Calculated properties

With DFT-r2SCAN, we obtain for ordered BeGe0.5Si0.5As2 (I-4, tetragonal) a maximum TSM electromechanical coupling k² of 0.3 %, a highest transverse thin-film piezoelectric coefficient e31,f of 0.16 C m⁻² and a highest piezoelectric harvester figure of merit of 0.3 GPa.